Calculated properties

When the point defect In_Ga (site 2 of 5) in Ga5AlN6 (No. 8) (1 in 20) is calculated with DFT (PBE), the substitution energy is 1.6 eV.